orthorhombic NbCo2B2 [Cmc2_1] by PBEsol → formation energy -0.6 eV/atom
Y2Fe2CSn2 [C2/m] by r2SCAN → formation energy -0.3 eV/atom
orthorhombic NbReS2Te2 [Imm2] by optPBE-vdW (remark: doubtful: it includes the strain energy of another functional's geometry) → formation energy -0.6 eV/atom
rhombohedral Pt6TeSe5 [R32] by mBEEF → formation energy 0.0 eV/atom
VW7Mo4Pd4 [I4mm] by PBEsol → formation energy 0.0 eV/atom
InSb5Se4Te5 [Cm] by r2SCAN+D3(BJ) → formation energy -0.2 eV/atom
RbMnBr3 [P63/mmc] by HSE06 (remark: not the ground state) → formation energy -1.6 eV/atom
monoclinic silver bismuth tungstate [C2/m] by HSE06 → formation energy -1.7 eV/atom